{"compound": "orthorhombic CoK3O2", "space_group": "Pnma, orthorhombic", "method": "r²SCAN", "calculated density [g/cm³]": 2.71, "cohesive energy per atom [eV atom⁻¹]": 3.37}
{"compound": "monoclinic ScLaC2", "space_group": "C2/m, monoclinic", "system": "without spin polarization", "method": "r2SCAN+rVV10", "calculated density [g/cm³]": 5.03, "cohesive energy per atom [eV atom⁻¹]": 6.35, "DOS at the Fermi level [per eV per atom]": 0.185}